crystal & symmetry & case & method & remark & result \\
\hline
diamond cubic Si & - & nearest-neighbor Al_Si–Al_Si pair, charge -1, spin 1/2, about D3d symmetry, nucleus: Si with 4 Si at 2.35 to 2.36 Å, 5.86 Å from the atom with the most spin, mean of 6 alike & PBEsol on HSE06 geometries & - & net spin on the atom (in its Voronoi cell) 0.012 electrons \\
β-N₄Si₃ & - & Mn_Si center, charge -1, spin 2, about Cs symmetry, nucleus: Si with 4 N at 1.70 to 1.74 Å, 2.99 Å from the atom with the most spin & r²SCAN on HSE06 geometries & - & net spin on the atom (in its Voronoi cell) 0.008 electrons \\
4H-CSi & P6₃mc, No. 186 & nearest-neighbor Cᵢ–Fᵢ pair, 4H polytype, charge -2, spin 1/2, about Cs symmetry, nucleus: Si with 4 C at 1.80 to 1.93 Å and 1 F at 1.91 Å, 1.8 Å from the atom with the most spin, mean of 2 alike & PBEsol on HSE06 geometries & - & net spin on the atom (in its Voronoi cell) 0.033 electrons \\
monoclinic HfO₂ & P2₁/c, No. 14 & Cr_Hf center, charge -1, spin 3/2, about C1 symmetry, nucleus: Hf with 7 O at 2.04 to 2.24 Å, 3.09 Å from the atom with the most spin & r²SCAN on HSE06 geometries & - & net spin on the atom (in its Voronoi cell) 0.003 electrons \\
zinc-blende GeSi & - & Siᵢ center, an ordered alloy, charge +1, spin 1/2, about C1 symmetry, nucleus: Ge with 3 Si at 2.37 to 2.44 Å and 1 Ge at 2.49 Å, 3.5 Å from the atom with the most spin & DD-PBE0 on HSE06 geometries & this charge is never the stable one; sensitive to the k-mesh & net spin on the atom (in its Voronoi cell) 0.103 electrons \\
sinoite (N₂OSi₂) & - & nearest-neighbor F_O–V_N pair, charge +1, spin 1/2, about C1 symmetry, nucleus: Si with 2 N at 1.72 to 1.73 Å, 2.65 Å from the atom with the most spin & r²SCAN on HSE06 geometries & this charge is never the stable one & net spin on the atom (in its Voronoi cell) 0.189 electrons \\
quartz (O₂Si) & P3₂21, No. 154 & Fe_Si center, charge +1, spin 3/2, about C2 symmetry, nucleus: Si with 4 O at 1.59 to 1.66 Å, 3.21 Å from the atom with the most spin, mean of 2 alike & HSE06 & - & net spin on the atom (in its Voronoi cell) 0.014 electrons; net s spin on the atom (in its PAW sphere) 0.003 electrons; net p spin on the atom (in its PAW sphere) 0.007 electrons; net d spin on the atom (in its PAW sphere) 0.005 electrons \\
rutile O₂Ti & - & V_O center, charge 0, spin 1, about C1 symmetry, nucleus: Ti with 6 O at 1.98 to 2.05 Å, 5.45 Å from the atom with the most spin & r²SCAN on HSE06 geometries & - & net spin on the atom (in its Voronoi cell) 0.498 electrons \\
HfO₄Zr & Pc, No. 7 & Nᵢ center, polar orthorhombic phase, Hf and Zr in alternate (001) planes, charge +2, spin 1/2, about C1 symmetry, nucleus: Hf with 7 O at 2.07 to 2.30 Å, 3.09 Å from the atom with the most spin & DD-PBE0 on HSE06 geometries & - & net spin on the atom (in its Voronoi cell) 0.010 electrons \\
bixbyite O₃Y₂ & - & V_O center, charge -1, spin 1/2, about C1 symmetry, nucleus: Y with 5 O at 2.28 to 2.30 Å, 4.0 Å from the atom with the most spin & r²SCAN on HSE06 geometries & - & net spin on the atom (in its Voronoi cell) 0.126 electrons \\
ZB InP & - & V_In center, charge 0, spin 1/2, about Cs symmetry, nucleus: P with 4 In at 2.54 to 2.62 Å, 6.15 Å from the atom with the most spin, mean of 2 alike & DD-PBE0 on HSE06 geometries & a lower, rearranged state exists; the state is in doubt & net spin on the atom (in its Voronoi cell) 0.033 electrons \\